Simulation summary

| Compound | Space group | System | Method | Result |
|---|---|---|---|---|
| Ge3Si3N8 | #146 | +0.5% (0001) biaxial strain | DFT-PBE | calculated minimum direct band gap 2.802 eV |
| SnZrS3Se | #156 | -3.6% (0001) biaxial strain | PBE+D3(BJ) | total energy per atom referenced to zero strain 30.17 meV per atom; ⟨σ_∥⟩ (tension positive) -5.832 GPa |